Relaxed structures from a DFT study of an O vacancy near the interface of orthorhombic HfO2(100) on amorphous Al2O3

They can include metastable forms and reference structures, such as a clean host or a free molecule. Learned potentials proposed many of the starting structures, and made any amorphous part.

A periodic cell (Al54Hf50O180, charge +2), relaxed in HSE06:
284
Lattice="11.2608 0 0 0.0512 11.2991 0 0 0 24.4026" pbc="T T T"
O 6.173 1.571 0.038
O 7.094 3.951 0.012
O 1.355 3.481 0.148
O 3.585 8.206 0.079
O 7.51 8.8 0.137
O 8.562 6.157 0.15
O 4.723 4.554 0.278
O 10.048 10.115 0.35
O 8.995 2.212 0.528
O 11.065 6.496 0.544
O 1.849 11.026 0.457
Hf 6.648 11.056 0.867
Hf 1.903 1.739 1.074
Hf 8.832 4.274 1.126
Hf 4.146 6.431 1.071
Hf 10.99 8.368 1.198
Hf 5.524 3.003 1.434
Hf 1.071 5.13 1.447
Hf 3.023 9.662 1.415
Hf 7.527 7.275 1.519
O 4.888 10.417 1.452
Hf 9.917 0.69 1.565
O 3.762 1.855 1.757
O 8.238 10.99 2.02
O 10.599 4.078 2.085
O 1.453 8.511 2.102
O 5.875 6.401 2.367
O 9.4 7.943 2.418
O 0.493 1.187 2.474
O 7.29 3.415 2.527
O 2.835 5.706 2.542
O 6.063 1.168 2.677
O 1.651 3.443 2.745
O 3.83 8.112 2.744
O 8.316 5.683 2.758
O 10.601 10.246 2.825
O 7.046 8.738 3.023
O 2.673 10.864 3.097
O 9.414 1.799 3.232
O 4.892 3.966 3.178
O 0.411 6.341 3.171
Hf 4.315 0.658 3.648
Hf 8.839 9.655 3.717
Hf 11.14 2.912 3.77
Hf 6.602 5.065 3.827
Hf 2.126 7.403 3.826
Hf 7.55 1.81 4.07
Hf 3.087 4.089 4.115
Hf 9.858 6.314 4.092
Hf 5.386 8.371 4.112
Hf 0.842 10.861 4.117
O 3.189 2.012 4.584
O 7.776 11.092 4.648
O 9.968 4.309 4.675
O 1.001 8.836 4.698
O 5.429 6.45 4.794
O 4.85 10.282 4.763
O 0.175 1.287 5.106
O 2.409 5.814 5.148
O 9.194 8.074 5.067
O 6.906 3.512 5.163
O 5.765 1.267 5.333
O 1.319 3.536 5.372
O 8.058 5.792 5.356
O 3.592 8.048 5.406
O 10.351 10.325 5.393
O 8.798 2.025 5.829
O 11.065 6.544 5.831
O 6.619 8.76 5.79
O 2.163 11.062 5.8
O 4.286 4.234 5.863
Hf 6.472 10.812 6.305
Hf 1.938 1.788 6.392
Hf 8.7 4.05 6.408
Hf 10.94 8.586 6.396
Hf 4.193 6.285 6.472
Hf 9.913 0.598 6.716
Hf 5.465 2.819 6.741
Hf 0.943 5.103 6.737
Hf 7.739 7.35 6.741
Hf 3.178 9.596 6.75
O 3.752 1.691 7.288
O 10.525 3.94 7.293
O 6.048 6.226 7.299
O 1.502 8.512 7.315
O 8.263 10.744 7.282
O 0.46 1.086 7.702
O 2.709 5.605 7.737
O 4.985 10.157 7.652
O 7.234 3.378 7.756
O 9.494 7.901 7.76
O 6.114 1.106 7.998
O 1.595 3.345 8.025
O 8.415 5.617 7.974
O 3.86 7.883 8.016
O 10.6 10.139 7.996
O 7.142 8.475 8.448
O 9.367 1.721 8.475
O 4.886 3.945 8.48
O 0.377 6.231 8.461
O 2.671 10.719 8.489
Hf 4.359 0.536 8.999
Hf 11.058 2.822 9.03
Hf 6.597 5.095 9.013
Hf 2.095 7.322 9.03
Hf 8.812 9.658 9.054
Hf 0.811 10.753 9.295
Hf 7.558 1.807 9.405
Hf 3.085 3.959 9.364
Hf 9.84 6.338 9.358
Hf 5.366 8.485 9.398
O 5.344 6.468 9.841
O 3.177 1.916 9.908
O 0.924 8.747 9.918
O 10.022 4.312 9.984
O 7.684 11.091 9.955
O 0.186 1.179 10.284
O 2.417 5.687 10.253
O 6.962 3.542 10.355
O 9.251 8.074 10.404
O 4.721 10.261 10.439
O 8.022 5.831 10.527
O 10.265 10.374 10.6
O 5.702 1.299 10.671
O 1.3 3.439 10.698
O 3.496 7.994 10.652
O 6.723 8.828 11.002
O 8.839 2.005 11.148
O 4.322 4.205 11.203
O 11.065 6.572 11.176
O 2.083 10.866 11.169
Hf 1.867 1.543 11.504
Hf 8.592 4.118 11.637
Hf 4.076 6.231 11.626
Hf 10.999 8.702 11.633
Hf 6.478 10.794 11.668
Hf 0.803 5.02 11.877
Hf 7.834 7.367 11.947
Hf 9.957 0.602 12.147
Hf 3.358 9.493 12.076
Hf 5.326 2.713 12.171
O 5.874 6.776 12.338
O 10.412 4.086 12.636
O 3.405 1.952 12.72
O 2.353 5.875 12.739
O 8.382 10.615 12.656
O 1.48 8.494 12.767
O 0.386 1.613 12.907
O 7.081 3.381 12.941
O 8.306 5.674 13.075
O 9.64 8.049 13.115
O 5.174 9.773 13.135
O 11.039 10.297 13.096
O 6.107 0.917 13.168
O 3.79 7.681 13.402
O 7.359 8.205 13.828
O 9.379 1.954 13.898
Al 10.921 2.95 13.928
O 1.373 3.816 13.926
Al 5.592 7.762 13.865
O 2.843 10.413 13.854
Al 2.094 7.138 14.025
Al 8.646 9.471 14.039
O 4.411 3.776 14.095
Al 2.906 2.852 14.168
Al 1.18 9.889 14.162
Al 7.88 2.734 14.347
O 0.324 6.345 14.442
Al 7.648 5.75 14.705
Al 10.154 7.334 14.719
Al 6.39 0.353 14.796
O 5.901 6.077 14.785
Al 4.196 9.938 14.942
Al 4.469 5.136 15.169
O 7.778 10.543 15.22
O 1.563 8.406 15.271
O 8.018 4.152 15.401
Al 0.969 4.936 15.376
O 2.759 5.794 15.356
O 5.231 8.517 15.447
O 9.99 9.027 15.395
O 6.938 1.839 15.486
O 2.454 2.034 15.557
O 10.749 3.874 15.56
O 0.775 10.955 15.613
O 8.906 6.568 15.718
O 5.065 11.286 15.76
Al 1.725 0.856 16.501
O 3.204 9.961 16.472
Al 9.317 4.051 16.606
Al 10.99 9.932 16.559
O 4.453 4.867 16.926
Al 6.11 8.143 16.928
Al 2.212 8.636 16.913
Al 8.226 10.295 16.901
Al 7.297 2.025 17.169
O 9.047 2.381 17.21
O 1.164 5.208 17.198
O 7.84 8.633 17.289
Al 2.922 5.656 17.406
O 6.631 6.476 17.392
O 9.82 10.905 17.431
Al 4.356 10.967 17.429
Al 8.519 6.885 17.622
O 7.343 0.329 17.734
O 0.541 1.43 17.727
O 3.085 7.378 17.736
O 0.726 9.158 17.803
O 2.815 0.618 17.91
Al 5.94 4.878 17.882
O 5.324 9.392 17.868
O 6.433 3.222 17.98
O 8.906 5.088 17.976
Al 10.122 1.285 18.064
O 10.283 7.131 18.233
Al 0.222 5.833 18.561
O 5.096 0.299 18.918
Al 1.683 1.139 19.171
O 3.1 5.358 19.251
Al 11.285 8.301 19.264
Al 6.921 0.077 19.423
O 1.204 6.981 19.466
Al 4.962 9.222 19.541
O 5.857 5.011 19.645
O 10.125 2.045 19.711
O 10.781 4.715 19.726
O 7.935 6.839 19.717
Al 3.039 7.225 19.693
O 1.662 2.849 19.777
O 3.191 9.213 19.761
Al 8.985 5.155 19.923
O 4.942 7.506 19.876
O 0.62 11.2 20.006
O 8.658 0.15 20.137
O 9.786 8.917 20.097
Al 3.027 3.928 20.226
Al 4.681 1.189 20.336
O 6.688 1.627 20.343
O 4.438 2.908 20.264
O 8.098 3.683 20.293
Al 6.272 6.513 20.349
O 6.353 9.991 20.333
Al 0.028 3.181 20.358
Al 6.261 3.448 20.386
O 2.886 0.619 20.608
Al 8.535 1.954 20.625
Al 10.226 10.594 20.625
Al 2.014 10.163 20.659
O 0.796 8.909 20.94
Al 8.862 7.713 21.104
O 9.284 6.017 21.541
O 3.022 7.213 21.786
O 2.486 4.359 21.91
O 5.017 0.382 21.966
O 7.711 8.729 22.027
O 0.135 2.804 22.076
O 6.353 6.329 22.096
Al 6.329 10.316 22.064
O 6.162 3.593 22.22
Al 3.322 0.431 22.381
O 8.654 2.09 22.394
Al 0.282 8.119 22.407
O 2.738 10.101 22.361
O 10.301 10.579 22.371
O 0.465 6.369 22.462
Al 2.134 5.952 22.654
O 5.284 9.004 22.664
Al 3.587 8.577 22.764
Al 1.686 3.098 22.872
O 9.833 8.018 22.892
Al 6.573 7.836 23.14
O 2.639 1.702 23.3
Al 7.168 2.528 23.291
Al 10.003 6.026 23.279
Al 8.856 9.608 23.34
O 7.469 10.91 23.302
Al 10.099 2.506 23.409
Al 6.043 5.029 23.398
O 9.972 4.26 23.762
O 0.831 8.96 23.83
Al 0.26 10.705 23.771
O 11.136 1.161 24.196
O 2.439 5.878 24.381
O 5.934 6.738 24.379

A periodic cell (Al54Hf50O180, charge +1, net moment 1 μB), relaxed in HSE06:
284
Lattice="11.2608 0 0 0.0512 11.2991 0 0 0 24.4026" pbc="T T T"
O 7.133 3.91 0.005
O 6.224 1.537 0.101
O 1.355 3.466 0.142
O 3.662 8.177 0.085
O 8.576 6.136 0.171
O 7.388 8.781 0.175
O 4.728 4.48 0.274
O 9.913 10.189 0.318
O 2.532 11.162 0.413
O 9.112 2.226 0.52
O 11.13 6.483 0.593
Hf 6.54 11.002 0.945
Hf 2.006 1.769 1.092
Hf 8.863 4.275 1.125
Hf 4.173 6.362 1.054
Hf 10.976 8.404 1.097
Hf 1.098 5.104 1.434
Hf 5.59 3.006 1.477
Hf 7.534 7.237 1.519
Hf 3.22 9.615 1.493
Hf 9.918 0.667 1.564
O 3.838 1.878 1.839
O 1.502 8.541 2.007
O 8.204 10.968 2.015
O 10.626 4.061 2.085
O 5.06 10.255 2.192
O 5.928 6.238 2.275
O 0.531 1.135 2.407
O 9.443 7.951 2.371
O 7.361 3.414 2.543
O 2.85 5.637 2.514
O 6.097 1.205 2.711
O 1.681 3.39 2.743
O 8.368 5.68 2.779
O 3.874 7.969 2.753
O 10.609 10.232 2.789
O 7.11 8.598 3.106
O 2.689 10.832 3.145
O 9.447 1.758 3.24
O 4.943 3.956 3.22
O 0.452 6.295 3.187
Hf 4.371 0.619 3.684
Hf 8.856 9.63 3.71
Hf 11.165 2.893 3.759
Hf 6.633 5.093 3.849
Hf 2.126 7.378 3.787
Hf 7.583 1.809 4.082
Hf 3.12 4.059 4.103
Hf 9.897 6.303 4.086
Hf 5.371 8.515 4.121
Hf 0.86 10.834 4.092
O 3.217 1.991 4.605
O 0.983 8.804 4.649
O 7.761 11.061 4.647
O 10.006 4.291 4.676
O 5.487 6.546 4.745
O 4.753 10.313 5.012
O 0.204 1.274 5.082
O 2.453 5.8 5.117
O 9.222 8.059 5.058
O 6.945 3.511 5.17
O 5.809 1.269 5.348
O 1.347 3.525 5.37
O 8.102 5.785 5.368
O 3.581 8.057 5.382
O 10.358 10.316 5.381
O 8.831 2.011 5.835
O 4.341 4.256 5.847
O 11.101 6.536 5.833
O 6.628 8.794 5.818
O 2.126 11.034 5.826
Hf 1.968 1.767 6.379
Hf 8.73 4.046 6.411
Hf 4.224 6.307 6.422
Hf 10.979 8.58 6.386
Hf 6.508 10.835 6.364
Hf 9.955 0.588 6.712
Hf 5.493 2.829 6.737
Hf 0.98 5.096 6.724
Hf 7.755 7.357 6.724
Hf 3.258 9.623 6.733
O 3.783 1.677 7.288
O 10.557 3.942 7.297
O 6.073 6.21 7.27
O 1.543 8.523 7.291
O 8.304 10.752 7.302
O 0.482 1.093 7.697
O 2.745 5.619 7.707
O 9.518 7.903 7.745
O 5.048 10.147 7.745
O 7.259 3.377 7.751
O 6.142 1.111 8.007
O 1.63 3.346 8.022
O 8.438 5.618 7.974
O 3.901 7.89 7.988
O 10.634 10.135 7.989
O 9.394 1.724 8.475
O 4.909 3.934 8.482
O 0.407 6.231 8.454
O 7.173 8.456 8.458
O 2.709 10.726 8.492
Hf 4.389 0.543 9.021
Hf 11.087 2.821 9.023
Hf 6.617 5.101 9.003
Hf 2.129 7.328 8.998
Hf 8.841 9.649 9.054
Hf 9.865 6.331 9.35
Hf 0.846 10.737 9.284
Hf 7.591 1.804 9.409
Hf 3.108 3.961 9.36
Hf 5.385 8.504 9.395
O 5.363 6.471 9.827
O 3.197 1.92 9.921
O 0.939 8.734 9.906
O 10.042 4.306 9.987
O 7.698 11.081 9.962
O 2.448 5.691 10.227
O 0.21 1.166 10.266
O 6.992 3.543 10.337
O 9.267 8.063 10.393
O 8.039 5.827 10.525
O 4.734 10.272 10.475
O 3.517 8.005 10.638
O 10.277 10.364 10.594
O 5.724 1.305 10.682
O 1.312 3.436 10.693
O 6.737 8.827 11.009
O 8.852 1.992 11.154
O 4.339 4.2 11.212
O 11.073 6.559 11.178
O 2.1 10.854 11.173
Hf 1.87 1.53 11.494
Hf 8.593 4.111 11.633
Hf 4.083 6.233 11.61
Hf 11.011 8.687 11.624
Hf 6.489 10.79 11.678
Hf 0.796 4.998 11.884
Hf 7.837 7.356 11.945
Hf 3.376 9.483 12.095
Hf 9.964 0.579 12.152
Hf 5.313 2.699 12.192
O 5.877 6.769 12.337
O 10.398 4.064 12.64
O 3.391 1.937 12.733
O 2.356 5.871 12.716
O 8.386 10.613 12.68
O 1.489 8.477 12.759
O 0.391 1.602 12.898
O 7.082 3.356 12.943
O 8.298 5.654 13.079
O 9.629 8.034 13.085
O 11.057 10.282 13.076
O 6.079 0.901 13.177
O 5.187 9.755 13.161
O 3.794 7.663 13.397
O 7.353 8.186 13.826
O 9.387 1.915 13.9
Al 10.921 2.926 13.927
O 1.35 3.84 13.876
Al 5.594 7.747 13.876
O 2.844 10.387 13.876
Al 2.091 7.118 14.014
O 4.391 3.745 14.111
Al 8.616 9.455 14.059
Al 2.865 2.856 14.158
Al 1.176 9.863 14.165
Al 7.884 2.689 14.342
O 0.302 6.323 14.427
Al 7.641 5.689 14.712
Al 10.126 7.308 14.687
Al 6.336 0.322 14.808
O 5.894 6.034 14.777
Al 4.17 9.905 14.995
Al 4.447 5.118 15.168
O 7.71 10.498 15.237
O 2.736 5.774 15.34
O 1.564 8.379 15.256
O 8.05 4.097 15.411
Al 0.946 4.92 15.374
O 9.972 8.998 15.354
O 6.929 1.805 15.474
O 2.288 2.095 15.532
O 5.212 8.477 15.473
O 10.757 3.816 15.572
O 0.739 10.929 15.602
O 8.882 6.552 15.702
O 5.009 11.287 15.788
Al 1.603 0.896 16.489
O 3.19 9.916 16.516
Al 10.917 9.931 16.542
Al 9.33 3.934 16.647
O 4.405 4.834 16.92
Al 2.165 8.615 16.913
Al 8.103 10.257 16.938
Al 6.052 8.098 16.982
Al 7.254 1.976 17.165
O 1.13 5.229 17.194
O 8.996 2.293 17.291
O 7.793 8.571 17.294
Al 2.892 5.651 17.411
O 6.594 6.407 17.386
O 9.708 10.841 17.403
Al 4.289 10.969 17.478
Al 8.501 6.827 17.573
O 7.157 0.285 17.73
O 0.397 1.361 17.73
O 3.07 7.37 17.722
O 2.753 0.673 17.839
O 0.668 9.14 17.768
Al 5.883 4.821 17.884
O 5.328 9.408 17.904
O 6.385 3.176 17.962
O 8.941 5.043 17.966
Al 9.994 1.153 18.253
O 10.24 7.122 18.261
Al 0.21 5.857 18.574
O 4.948 0.2 19.108
Al 1.573 1.115 19.13
O 3.066 5.367 19.243
Al 11.269 8.33 19.264
Al 6.821 0.134 19.463
O 1.193 7.027 19.463
O 5.742 4.93 19.646
Al 4.961 9.294 19.597
O 1.637 2.877 19.691
O 7.856 6.752 19.665
Al 3.035 7.262 19.687
O 8.737 0.263 19.841
O 10.131 2.173 19.771
O 10.795 4.776 19.784
O 4.948 7.53 19.837
O 3.161 9.209 19.783
Al 8.996 5.161 19.927
O 0.448 11.155 19.915
O 9.719 8.91 20.034
Al 3.012 3.912 20.188
O 4.377 2.825 20.289
O 8.044 3.758 20.341
Al 6.186 6.435 20.322
O 6.765 1.635 20.396
Al 0.072 3.241 20.389
Al 6.189 3.373 20.422
O 6.421 10.012 20.429
O 2.626 0.584 20.507
Al 4.297 1.089 20.491
Al 10.127 10.577 20.531
Al 8.546 2.039 20.619
Al 2.009 10.218 20.721
Al 8.757 7.694 20.898
O 0.73 8.964 20.986
O 9.343 6.157 21.532
O 3.03 7.197 21.764
O 2.467 4.365 21.87
O 4.851 0.38 22.043
O 0.199 2.806 22.095
O 6.326 6.228 22.053
O 7.823 8.543 22.088
Al 6.148 10.401 22.145
O 6.126 3.512 22.25
O 10.012 10.54 22.266
O 8.695 2.086 22.401
O 2.814 10.07 22.358
O 0.484 6.453 22.502
Al 0.279 8.191 22.483
O 5.308 8.883 22.529
Al 2.135 5.95 22.626
Al 3.61 8.545 22.755
Al 1.768 3.074 22.874
Al 6.562 7.745 23.085
Al 3.472 0.168 23.25
O 2.782 1.777 23.343
Al 7.179 2.472 23.294
Al 10.023 6.094 23.322
O 9.953 8.048 23.337
O 7.378 10.855 23.315
Al 10.159 2.547 23.399
Al 6.032 4.958 23.392
Al 8.716 9.53 23.383
Al 11.171 10.736 23.562
O 10 4.301 23.737
O 0.845 9.248 23.799
O 11.225 1.083 24.143
O 2.469 5.851 24.347
O 5.941 6.658 24.329

A periodic cell (Al54Hf50O180, charge +1, net moment 1 μB), relaxed in HSE06:
284
Lattice="11.2608 0 0 0.0512 11.2991 0 0 0 24.4026" pbc="T T T"
O 7.142 3.939 0.006
O 6.242 1.548 0.095
O 3.677 8.18 0.081
O 1.348 3.533 0.158
O 8.582 6.176 0.174
O 7.48 8.85 0.193
O 2.687 11.203 0.245
O 4.766 4.537 0.308
O 10.004 10.28 0.252
O 9.089 2.254 0.529
O 11.133 6.522 0.614
Hf 6.69 11.012 0.93
Hf 2.048 1.8 1.017
Hf 8.877 4.303 1.125
Hf 4.203 6.404 1.077
Hf 10.966 8.479 1.061
Hf 1.112 5.161 1.45
Hf 3.124 9.626 1.421
Hf 10.004 0.701 1.52
Hf 5.608 3.005 1.464
Hf 7.572 7.3 1.539
O 3.849 1.929 1.83
O 5.012 10.357 1.753
O 1.472 8.542 2.028
O 8.29 11.02 2.044
O 10.635 4.106 2.097
O 0.602 1.161 2.383
O 5.924 6.43 2.385
O 9.453 7.986 2.379
O 7.369 3.435 2.539
O 2.883 5.698 2.532
O 6.129 1.199 2.711
O 1.702 3.444 2.743
O 8.367 5.71 2.775
O 3.864 8.077 2.755
O 10.661 10.252 2.766
O 7.117 8.737 3.07
O 2.706 10.855 3.07
O 9.493 1.79 3.229
O 4.964 4.008 3.196
O 0.478 6.304 3.223
Hf 4.378 0.629 3.631
Hf 11.194 2.916 3.746
Hf 8.91 9.665 3.707
Hf 6.658 5.082 3.842
Hf 2.147 7.402 3.8
Hf 7.627 1.807 4.07
Hf 3.141 4.077 4.101
Hf 9.919 6.307 4.089
Hf 5.424 8.387 4.106
Hf 0.896 10.855 4.077
O 3.252 1.997 4.584
O 10.028 4.304 4.685
O 1.028 8.833 4.676
O 7.826 11.088 4.662
O 5.498 6.476 4.811
O 4.861 10.277 4.824
O 0.239 1.279 5.064
O 2.466 5.81 5.133
O 9.245 8.069 5.052
O 6.962 3.509 5.162
O 5.822 1.261 5.343
O 1.371 3.529 5.371
O 8.114 5.788 5.37
O 3.622 8.043 5.401
O 10.388 10.326 5.366
O 8.858 2.026 5.831
O 11.11 6.545 5.844
O 6.654 8.764 5.805
O 2.197 11.046 5.788
O 4.338 4.236 5.863
Hf 6.511 10.811 6.314
Hf 1.984 1.772 6.369
Hf 8.741 4.048 6.412
Hf 10.978 8.584 6.384
Hf 4.225 6.286 6.459
Hf 9.953 0.586 6.704
Hf 5.503 2.81 6.732
Hf 0.984 5.093 6.726
Hf 7.767 7.347 6.738
Hf 3.232 9.595 6.734
O 3.789 1.681 7.291
O 10.565 3.94 7.3
O 6.081 6.22 7.304
O 1.54 8.516 7.306
O 8.303 10.745 7.292
O 0.49 1.082 7.676
O 7.266 3.37 7.748
O 2.74 5.603 7.727
O 5.026 10.149 7.676
O 9.523 7.899 7.751
O 6.146 1.099 8.008
O 1.633 3.335 8.025
O 8.446 5.608 7.981
O 3.893 7.877 8.011
O 10.634 10.131 7.984
O 9.399 1.713 8.474
O 4.915 3.932 8.486
O 0.408 6.222 8.463
O 7.171 8.465 8.459
O 2.703 10.716 8.484
Hf 4.389 0.529 9.004
Hf 11.091 2.814 9.021
Hf 6.622 5.087 9.01
Hf 2.123 7.314 9.02
Hf 8.841 9.648 9.051
Hf 0.846 10.729 9.283
Hf 7.591 1.79 9.405
Hf 3.113 3.946 9.362
Hf 9.868 6.324 9.358
Hf 5.388 8.479 9.399
O 5.366 6.458 9.844
O 3.203 1.905 9.921
O 0.936 8.728 9.913
O 10.049 4.297 9.993
O 7.701 11.072 9.967
O 2.447 5.675 10.24
O 0.218 1.158 10.255
O 6.997 3.527 10.338
O 9.264 8.058 10.396
O 4.737 10.253 10.45
O 8.041 5.816 10.531
O 10.277 10.36 10.597
O 5.722 1.29 10.684
O 1.316 3.424 10.696
O 3.512 7.987 10.65
O 6.733 8.815 11.015
O 8.857 1.983 11.154
O 4.34 4.188 11.216
O 11.075 6.553 11.182
O 2.1 10.845 11.17
Hf 1.869 1.52 11.495
Hf 8.593 4.098 11.637
Hf 4.08 6.219 11.624
Hf 11.005 8.682 11.63
Hf 6.482 10.778 11.678
Hf 0.795 4.988 11.883
Hf 7.834 7.347 11.951
Hf 3.366 9.471 12.094
Hf 9.955 0.569 12.157
Hf 5.309 2.684 12.192
O 5.874 6.761 12.346
O 10.399 4.059 12.645
O 3.388 1.926 12.737
O 2.349 5.856 12.727
O 8.38 10.604 12.685
O 1.484 8.468 12.761
O 0.381 1.594 12.895
O 7.078 3.346 12.942
O 8.294 5.645 13.083
O 9.621 8.027 13.089
O 11.053 10.274 13.082
O 6.077 0.891 13.183
O 5.175 9.749 13.15
O 3.787 7.652 13.401
O 7.344 8.181 13.833
O 9.375 1.911 13.906
Al 10.912 2.917 13.931
O 1.347 3.816 13.899
Al 5.583 7.745 13.881
O 2.835 10.384 13.874
Al 2.085 7.111 14.02
O 4.389 3.735 14.113
Al 8.603 9.452 14.067
Al 2.867 2.836 14.171
Al 1.17 9.86 14.174
Al 7.872 2.685 14.348
O 0.295 6.32 14.435
Al 7.629 5.69 14.712
Al 10.117 7.303 14.693
Al 6.325 0.326 14.818
O 5.883 6.036 14.784
Al 4.153 9.911 15.001
Al 4.444 5.107 15.171
O 7.697 10.502 15.244
O 2.733 5.763 15.344
O 1.566 8.377 15.259
O 8.027 4.097 15.412
Al 0.935 4.912 15.374
O 9.959 8.996 15.356
O 6.91 1.811 15.487
O 2.324 2.055 15.548
O 5.197 8.486 15.474
O 10.737 3.816 15.573
O 0.729 10.928 15.612
O 8.869 6.549 15.706
O 4.994 11.291 15.793
Al 1.605 0.883 16.514
O 3.165 9.935 16.519
Al 10.899 9.931 16.544
Al 9.309 3.945 16.645
O 4.405 4.821 16.921
Al 2.156 8.617 16.923
Al 8.085 10.266 16.948
Al 6.032 8.106 16.986
Al 7.233 1.987 17.18
O 1.124 5.214 17.188
O 8.977 2.304 17.291
O 7.775 8.577 17.296
Al 2.887 5.641 17.396
O 6.569 6.418 17.396
O 9.694 10.856 17.399
Al 4.272 10.973 17.484
Al 8.477 6.828 17.576
O 7.132 0.292 17.742
O 0.4 1.384 17.735
O 3.075 7.361 17.703
O 0.643 9.119 17.756
O 2.739 0.664 17.89
Al 5.872 4.828 17.905
O 5.313 9.422 17.903
O 6.367 3.174 18.004
O 8.89 5.042 17.965
Al 9.994 1.171 18.23
O 10.221 7.101 18.256
Al 0.2 5.846 18.56
O 4.92 0.193 19.127
Al 1.56 1.107 19.168
O 3.062 5.359 19.226
Al 11.245 8.312 19.255
O 1.184 7.013 19.439
Al 6.808 0.127 19.478
Al 4.9 9.327 19.587
O 1.625 2.863 19.72
O 5.736 4.956 19.668
O 7.838 6.757 19.675
Al 3.019 7.26 19.665
O 3.091 9.215 19.703
O 10.12 2.14 19.776
O 10.766 4.761 19.752
O 8.693 0.259 19.855
Al 8.974 5.162 19.925
O 4.928 7.568 19.859
O 0.448 11.12 19.861
O 9.687 8.924 19.981
Al 2.995 3.921 20.195
O 4.364 2.837 20.298
O 8.035 3.74 20.332
Al 6.168 6.469 20.345
O 6.713 1.619 20.444
Al 0.043 3.24 20.377
Al 6.178 3.387 20.428
Al 4.32 1.104 20.518
O 6.363 10.018 20.452
Al 10.114 10.576 20.511
O 2.624 0.58 20.622
Al 8.527 2.02 20.63
Al 1.932 10.176 20.723
Al 8.764 7.706 20.887
O 0.673 8.914 20.969
O 9.351 6.169 21.526
O 3.075 7.155 21.741
O 2.435 4.404 21.853
O 4.746 0.373 22.115
O 0.138 2.873 22.09
O 6.315 6.284 22.082
O 7.862 8.563 22.089
Al 6.105 10.452 22.147
O 2.88 9.901 22.245
O 9.984 10.557 22.239
O 6.126 3.555 22.255
O 8.681 2.102 22.407
O 0.496 6.461 22.52
Al 0.308 8.202 22.515
Al 2.147 5.97 22.639
Al 3.688 8.468 22.741
O 5.364 8.94 22.672
Al 3.022 0.25 22.861
Al 1.683 3.172 22.871
Al 6.639 7.786 23.129
O 2.745 1.915 23.301
Al 7.175 2.503 23.297
Al 10.033 6.126 23.335
Al 8.788 9.598 23.341
O 7.361 10.887 23.291
Al 10.134 2.576 23.411
Al 6.054 5.001 23.408
O 9.979 8.076 23.351
Al 0.093 10.857 23.382
O 9.991 4.332 23.748
O 0.898 9.235 23.831
O 11.229 1.187 24.183
O 2.5 5.885 24.358
O 6 6.703 24.381
